DFT results

At the a photovoltaic cell's simulation (drift-diffusion, with HSE06's gap and AMSET on r2SCAN's bands) level, Tl2TeS3 (space group Pnma) shows a η<sub>PV</sub> (520 nm laser illumination) of 40.5 %, a fill factor under 520 nm laser illumination of 85 %, a short-circuit current per unit incident power under 520 nm laser illumination of 405 mA/W and an open-circuit voltage (V<sub>OC</sub>) at a laser wavelength of 520 nm of 1.18 V. According to a photovoltaic cell's simulation (drift-diffusion, with HSE06's gap and AMSET on r2SCAN's bands), MgGa<sub>2</sub>GeN<sub>4</sub> (space group Pmn2<sub>1</sub>) (light: 520, lifetime: 1, gap: HSE06, bands: semilocal) has a η<sub>PV</sub> (520 nm laser illumination) of 0.00 %. At the a photovoltaic cell's simulation (drift-diffusion, with HSE06's gap and AMSET on r2SCAN's bands) level, ZnSiAsP (space group Cc) (light: 520, lifetime: 1, gap: HSE06, bands: semilocal) shows a η<sub>PV</sub> (520 nm laser illumination) of 7.1 %, an open-circuit voltage (V<sub>OC</sub>) at a laser wavelength of 520 nm of 1.15 V, a short-circuit current per unit incident power under 520 nm laser illumination of 83 mA/W and a fill factor under 520 nm laser illumination of 74 %. According to a photovoltaic cell's simulation (drift-diffusion, with HSE06's gap and AMSET on r2SCAN's bands), LaBi<sub>3</sub>S<sub>6</sub> (space group P2<sub>1</sub>/m) (light: 520, lifetime: 1, gap: HSE06, bands: semilocal) has a η<sub>PV</sub> (520 nm laser illumination) of 28.7 %, an open-circuit voltage (V<sub>OC</sub>) at a laser wavelength of 520 nm of 0.86 V, a short-circuit current per unit incident power under 520 nm laser illumination of 417 mA/W and a fill factor under 520 nm laser illumination of 80 %. According to a photovoltaic cell's simulation (drift-diffusion from r2SCAN+rVV10 and HSE06, with an input set by hand), KCu2NbS4 (space group Ama2) (light: 520, lifetime: 1, gap: HSE06, bands: semilocal, shift: -0.53) (remark: with an input set by hand) has a η<sub>PV</sub> (520 nm laser illumination) of 31.4 %, an open-circuit voltage (V<sub>OC</sub>) at a laser wavelength of 520 nm of 1.55 V, a short-circuit current per unit incident power under 520 nm laser illumination of 305 mA/W and a fill factor under 520 nm laser illumination of 66 %. At the a photovoltaic cell's simulation (drift-diffusion from r2SCAN and HSE06, with an input set by hand) level, chalcopyrite silver aluminum ditelluride (light: 520, lifetime: 1, gap: HSE06, bands: semilocal, shift: 0.34) (remark: with an input set by hand) shows a η<sub>PV</sub> (520 nm laser illumination) of 51.1 %, an open-circuit voltage (V<sub>OC</sub>) at a laser wavelength of 520 nm of 1.79 V, a short-circuit current per unit incident power under 520 nm laser illumination of 357 mA/W and a fill factor under 520 nm laser illumination of 80 %.